Calculations on monoclinic Rb2NaVI6 in No. 12 with r2SCAN+U+rVV10 yield a Js of 0.059 T. Calculations on monoclinic TlMoF6 in No. 12 with r2SCAN+U yield a Js of 0.088 T. Calculations on Tl6RuF12 in P-1 with DFT (r2SCAN) yield a Js of 0.063 T. Calculations on orthorhombic Na3TcCl8 in No. 21 with r2SCAN+rVV10 yield a Js of 0.077 T and a spin polarization at EF of 100 %. Calculations on Tl3Pu2Br8 in C2/m with r2SCAN+U yield a Js of 0.25 T and a spin polarization at EF of 100 %. Calculations on monoclinic Cs3AmF7 in No. 8 with DFT (r2SCAN) yield a Js of 0.23 T. With r2SCAN+U+rVV10, we obtain for monoclinic TlMnFe2Br8 in No. 8 a Js of 0.13 T. With DFT (r2SCAN), we obtain for orthorhombic TiRuPtCu in No. 47 a Js of 0.10 T and a spin polarization at EF of -44 %.